Simulation summary

the gas-phase electron–GeHFCl2 collision process yielding the GeHCl2⁺ fragment ion, a neutral F atom and 2 free electrons was studied in PBE0-D3(BJ)//ωB97X-D3(BJ) (remark: not checked against measurements), where its thermodynamic threshold (T = 0 K) equals 13.31 eV.

Within RPBE + harmonic transition-state theory on rescaled r2SCAN geometries and vibrations, diffusion of interstitial N in cubic RhAl [#221] (N2 atmosphere at 1 bar, treated as a dilute solid solution with no compound precipitation) (remark: not checked against measurements) is found to have a common logarithm of the permeability coefficient in atoms per metre per second at 100 °C of -25.1, a common logarithm of the permeability coefficient in atoms per metre per second at 400 °C of -5.9 and a common logarithm of the permeability coefficient in atoms per metre per second at 800 °C of 3.1.

the reaction SiH2SiH2* → 2 SiH2* on Ni-terminated δ-Ni2Si(100) (axes b < a < c) was studied in r2SCAN+rVV10//rev-vdW-DF2 (remark: not checked against measurements), where its energy change of the surface reaction, each species adsorbed on its own equals -0.06 eV.

A substitutional Al impurity at the Si site next to a substitutional F impurity at the O site in α-quartz SiO2 (charge 0, C1 symmetry, atom: the defect's F, with 1 Si and 1 Al as neighbours) was studied in DFT (r2SCAN), where its Einstein frequency along the stiffest axis (all other atoms fixed) equals 614 1/cm, its Einstein wavenumber along the intermediate principal axis (all other atoms fixed) equals 304 1/cm and its Einstein wavenumber along the softest principal axis (all other atoms fixed) equals 234 1/cm.

A substitutional Ni impurity at the Ga site in monoclinic Ga2O3 (octahedral Ga site, charge -1, 2 unpaired electrons, no free-carrier scattering, 1e20 defects/cm³) was studied in r2SCAN + T-matrix and Boltzmann transport (remark: this method missed its lab check on dopants that give free carriers; the defect's scattering is probably a little low; leaves out scattering by the defect's spin or reorientation; the longest shear waves are probably too slow), where its average defect scattering rate of 1 THz phonons from the force-constant difference alone equals 0.048 ns⁻¹.

Within ωB97X-D3(BJ), the gas-phase reaction NH3 + cyclo[NHSiH2NHSiH2] → NH2SiH2NHSiH2NH2 (second reactant: a molecular model of a silazane ring of two Si; surface modeled: silicon nitride) (remark: a structure keeps a stray imaginary mode) is found to have an activation entropy ΔS‡ at 298 K and 1 bar for the singlet pathway from isolated reactants of -149.2 J/(mol K) and a ZPE contribution to ΔH‡ relative to the separated reactants on the singlet surface of 2.6 kJ/mol.

Within rev-vdW-DF2, CH3C(C)NCCH on Co/Si-terminated CoSi(100) is found to have a minimum adsorbate–surface C–Si distance of 1.81 Å, a minimum adsorbate–surface C–Co distance of 1.83 Å, a longest C-C bond length in the adsorbate of 1.50 Å and a length of the longest C-N bond within the adsorbed species of 1.31 Å.

Within HSE06-D3(BJ)//r2SCAN+rVV10, the reaction SiH3CH3(g) → SiH2CH3* + H* (dissociative adsorption) at the two atoms of the upper terrace's last dimer (bare Si and bare Si) on clean stepped Si(001)-2×1 with rebonded SB steps (4.73 nm² simulation cell) (remark: not checked against measurements; a structure isn't fully relaxed; the steps were kept buckled, though a level form with spins is lower in some methods) is found to have a reactant adsorption energy (negative if bound) of -0.54 eV.

A full inhibitor layer of 1,2-ethanedithiol (bound by ethanedithiol → C2H5S2* + ½ H2) on bare ruthenium(0001) (lateral cell area 1.57 nm², 3.2 molecules per square nanometre) was studied in r2SCAN+rVV10, where its mean S–Ru bond distance between adsorbate and surface equals 2.37 Å, its mean Bader charge summed over the atoms of a molecule's largest adsorbed fragment equals -0.50 e and its dipole moment change per cell with respect to the uninhibited surface (positive end outward = positive) equals 2.31 e Å.

Within hybrid DFT (HSE06), F on O's site next to Li on Zn's site in InGaZnO4 [P2/m] (Ga and Zn ordered in rows, charge +2, spin 1, on the O site with 3 In and 1 Zn at a mean 2.12 Å, about C1 symmetry, nucleus: Zn with 4 O at 1.93 to 1.99 Å, 2.55 Å from the atom with the most spin) is found to have a C_Q(⁶⁷Zn) of -6.87 MHz, an electric field gradient asymmetry parameter of 0.38, a site spin magnetisation (Voronoi-cell integration) of 0.008 electrons, a PAW-sphere s spin population of the atom of -0.005 electrons, a p-projected spin magnetization within the atom's PAW sphere of -0.005 electrons and a d contribution to the site's PAW-sphere spin magnetisation of 0.018 electrons.

Within PBE0-D3(BJ)/SMD//B3LYP-D4, the cleavage of the Ge–Si bond by aqueous NH2O⁻ in the GeH2(SiH3)-SiH3 cluster model of SiGe (1 M etchant, +3 explicit H2O, direct reaction, no adduct formed) (remark: this method missed its lab check) is found to have a Gibbs free energy of association of the separated reactants into the reactant complex at 25 °C of 30.9 kJ/mol, a relative Gibbs energy ΔG of the intermediate (bond cleaved, incoming group bound to the central atom, 25 °C, separated reactants as zero) of 110.7 kJ/mol, a Gibbs free energy of TS2 (Ge–O bond formation with H transfer) relative to the separated reactants at 25 °C of 134.3 kJ/mol and a ΔG_PC relative to isolated reactants (T = 25 °C) of 45.9 kJ/mol.

Cu diffusion along the Σ3 (112)[1-10] symmetric tilt grain boundary in fcc Al was studied in DFT (PBEsol) (remark: the same calculation in r2SCAN missed its lab check), where its migration barrier of the Cu_Al–V_Al complex in the [11-1] direction equals 1.10 eV, its E_m^[1-10] (Cu interstitial/interstitialcy) equals 0.63 eV and its E_m^[11-1] (Cu interstitial/interstitialcy) equals 1.26 eV.

a C DB with three Si nearest neighbours near the interface of SiO2/4H-SiC, polar faces (0.8 Å into the 4H-SiC from interface 2, the C face, (000-1), of 4H-SiC against SiO2, total charge 0, reaction: C-H → bare C + H in a nearby bond) was studied in r2SCAN + transition-state theory with a kT/h prefactor (remark: one path at one site in one model; the same calculation in HSE06 missed its lab check), where its order of magnitude, log10(k/s⁻¹), of the forward rate with zero-point vibrational energy correction at 125 °C equals -29.8, its order of magnitude, log10(k/s⁻¹), of the forward rate with zero-point vibrational energy correction at 400 °C equals -12.1, its base-10 logarithm of the reverse rate constant (s⁻¹) including zero-point energy at 125 °C equals 10.8 and its base-10 logarithm of the reverse rate constant (s⁻¹) including zero-point energy at 400 °C equals 11.9.

Within scalar-relativistic CCSD(T), an isolated pair of neutral Ru and Rh atoms (lowest electronic state found, classical scattering by the repulsive part of the potential, by centre-of-mass energy) (remark: not checked against measurements; less sure, as one determinant describes the pair poorly) is found to have a diffusion cross-section Q⁽¹⁾ at E = 100 eV of 4.46 Å², a diffusion cross-section Q⁽¹⁾ at E = 300 eV of 3.02 Å², a diffusion cross-section Q⁽¹⁾ at E = 1000 eV of 1.80 Å² and a diffusion cross-section Q⁽¹⁾ at E = 3000 eV of 0.982 Å².

A substitutional Ni impurity at the Mo site in tetragonal MoSi2 [#139] was studied in optB86b-vdW on r2SCAN geometries (remark: not checked against measurements; may not be converged with the cell's size), where its E_sol(Ni), μ_Ni = E_bulk(Ni), μ_Mo = E_bulk(Mo) equals 2.07 eV.

Within DFT (r2SCAN), an interstitial O atom next to an interstitial O atom in zinc blende SiGe (chemically ordered alloy, most stable configuration at every charge state) (remark: not checked against measurements) is found to have a P_min (q = 0), lowest principal value of the elastic dipole tensor P_ij (P > 0 for expansion) of 4.9 eV, a second-largest principal component of the elastic dipole tensor for charge state 0 (positive if the defect expands the lattice) of 10.8 eV and a largest eigenvalue of the defect force-dipole tensor at charge 0 (positive when the defect expands the lattice) of 16.9 eV.

WOF4 + H2O → W(OH)2F4 (addition, gas phase) was studied in CCSD(T)//ωB97X-D3(BJ) (remark: not checked against measurements), where its reaction enthalpy ΔH_r (298 K) equals 1.3 kJ/mol.

Within DFT (r2SCAN), wurtzite ZnO containing 4.17 at.% magnesium relative to total cations (no applied stress, one quasirandom Zn46Mg2O48 supercell, single-domain homogeneous reversal by way of the h-BN-type structure) is found to have a switched charge density along c divided by two (P_s) of 84.6 μC/cm².

An In atom (bonded to 5 O and 1 H; to 6 O without the defect; 2.05 Å from the defect) at an O vacancy holding one H (charge -1; as H on metal; the missing O was bonded to 2 In and 1 Ga; nearest metals Ga at 1.6 Å, In at 1.9 Å, In at 2.3 Å, In at 3.2 Å and Zn at 3.3 Å) in a-In–Ga–Zn–O with cation ratio In:Ga:Zn = 1:2:1 was studied in LAK on r2SCAN geometries (remark: such values missed their lab check, which had only other elements; a learned potential made the glass; metals trap two of the electrons, and in HSE06 such forms are almost never as stable as charge +1), where its ¹¹⁵In quadrupolar coupling constant C_Q equals -137 MHz.

Ga-doped 3C-SiC (F-43m) with 3.7% of the C sites substituted (1.8×10²¹ cm⁻³) (periodic dopants in the neutral charge state, lattice vectors of the r2SCAN-relaxed undoped host, spin-orbit effects omitted) was studied in HSE06 on r2SCAN geometries (remark: not checked against measurements; the valence band edge is ill-defined), where its energy of the lowest majority-spin VBM-derived level relative to the undoped VBM equals -0.264 eV, its spectral weight of the lowest component of the split valence band maximum in the majority-spin channel equals 74 %, its shift of the second-lowest majority-spin VBM-derived level upon doping equals 1.455 eV and its share of the valence-band-edge spectral weight in its second-lowest split component (majority spin) equals 21 %.

amorphous indium gallium zinc oxide (In:Ga:Zn = 1:1:2 in atomic ratio) with interstitial oxygen (at a site where it rests at charge 0 as a peroxide ion, with O bonded to In at 2.17 Å, Zn at 2.25 Å, In at 2.31 Å, and O bonded to Zn at 1.95 Å, In at 2.12 Å, Fermi level at the conduction band minimum, against ½O2) was studied in DD-PBE0 (remark: a learned potential made the glass; not checked against measurements, and a related check on crystals missed; one site in one model), where its defect formation energy, q = 0 equals 1.04 eV and its defect formation energy, q = -2 equals -2.21 eV.

pyridine adsorbed on hydroxylated hexagonal La2O3(0001), with 10.0 OH per nm² (coverage 0.83 per nm², intact) was studied in r2SCAN+rVV10 (remark: one of several forms of this termination; the surface is metastable, as it has a lower form), where its sum of the net atomic Bader charges over the adsorbate equals 0.00 e and its vacuum level shift upon adsorption equals -0.31 eV.

Within ωB97M-V//ωB97X-D3(BJ), gaseous W(CO)(NH3) (name: ammine(carbonyl)tungsten) (remark: not checked against measurements; spin-contaminated) is found to have a VEA of 0.24 eV, an electron affinity E(optimized neutral) − E(optimized anion) of 0.42 eV and a vertical photodetachment energy of the anion of 0.55 eV.

The reaction Hf* + 4 F* + 3 Hacac(g) → Hf vacancy + HfF(acac)3(g) + 3 HF(g) at a top Hf atom (originally bonded to 6 F) on a-HfF4 (in-plane supercell area: 1.39 nm2) was studied in rev-vdW-DF2//r2SCAN+rVV10 (remark: r2SCAN+rVV10 missed its lab check on which materials etch; one site of one small amorphous model), where its overall energy of reaction per atom etched equals 2.24 eV.

incorporated water (one molecule, as H2O or two hydroxyls) in amorphous In-Ga-Zn-O with [In]:[Ga]:[Zn] = 1:3:2 was studied in DD-PBE0 (remark: a learned potential made the glass; not checked against measurements, and a related check on crystals missed), where its standard deviation over sites beside voids of the energy as two hydroxyls less that as the whole molecule equals 0.44 eV.

The reaction SiH4(g) → SiH3* + H* (dissociative adsorption; SiH3 goes to the As atom and H to the Ga atom) at two top atoms that surface each other across a trough (bare Ga and bare As) on clean GaAs(110) (1.35 nm² cell) was studied in r2SCAN+rVV10, where its zero-point energy correction to the activation energy from the adsorbed state equals -0.01 eV, its zero-point correction to E_TS, with the separated reactants as the zero of energy equals 0.03 eV, its change in the pre-reaction adsorption energy on including ZPE equals 0.04 eV and its ZPE(product) − ZPE(separated reactants) equals 0.03 eV.

gaseous AsH(NH2)⁻ (singlet, anion of: amidohydridoarsenic) was studied in ωB97X-D3(BJ), where its central atom–ligand distance d(As–H) equals 1.552 Å, its As–N separation equals 1.937 Å and its θ(H–As–N) equals 98 degrees.

The reaction N-H* + Ru(PhEt)(Et-chd) → N-Ru(Et-chd)(PhEt·H)* (Ru(PhEt)(Et-chd) = (1-ethyl-1,4-cyclohexadiene)(ethylbenzene)ruthenium) on AlN(0001) with 0.75 ML NH2 + 0.25 ML NH3 on the surface Al atoms (1.00 nm² periodic slab, gas held at 10 Pa) was studied in transition-state theory on optB88-vdW//r2SCAN+rVV10 (remark: r2SCAN+rVV10 missed its lab check on sticking probabilities; a lower path may exist; crowded by its periodic images; includes a surface proton's move; the polar slab has an unscreened field; the product can fall back, so it assumes a further step that takes 1 s; with estimated vibrations), where its log10 of net reaction events per site per second at 150 °C, disregarding competing reactions equals -26.8, its log10 of net reaction events per site per second at 250 °C, disregarding competing reactions equals -24.1, its log10 of net reaction events per site per second at 350 °C, disregarding competing reactions equals -22.9 and its log10 of net reaction events per site per second at 450 °C, disregarding competing reactions equals -22.0.

Within PBEsol on HSE06 geometries, N on the Si site in beta-Si3N4 (charge -2, spin 1/2, about C1 symmetry, nucleus: Si with 4 N at 1.73 to 1.78 Å, 2.76 Å from the atom with the most spin) (remark: the isotropic part lacks core polarization) is found to have a ²⁹Si Fermi contact term of -20.5 MHz and an anisotropic HF interaction constant b for ²⁹Si (defined by A∥ = a + 2b) of -2.34 MHz.

Within optB88-vdW//rev-vdW-DF2, C2H2(a) → 2 CH(a) over the Al/Ir-terminated IrAl(110) facet (remark: not checked against measurements) is found to have an energy change of the surface reaction, each species adsorbed on its own of 1.25 eV.

An O atom (bonded to 4 In; 2.74 Å from the defect) at interstitial H (charge -1; as a hydroxyl; nearest metals In at 2.6 Å, In at 2.6 Å, In at 3.2 Å, Ga at 3.2 Å and In at 3.3 Å) in a-In-Ga-O (cation ratio In:Ga = 3:1) was studied in LAK on r2SCAN geometries (remark: such values missed their lab check; a learned potential made the glass; it may ionize in a larger cell; metals trap two of the electrons, and in HSE06 such forms are almost never as stable as charge +1), where its ¹⁷O quadrupolar coupling constant C_Q equals 1.74 MHz.

Within DFT (PBEsol), Si on a Ru site at the Σ9 (221)[1-10] symmetric tilt grain boundary of CsCl-structured RuAl (Γ = 1/0.80 atoms/nm²) (remark: not checked against measurements) is found to have a Rice-Wang change in work of separation per solute atom, solute at its most stable site on either fracture surface (negative if embrittling) of -1.33 eV.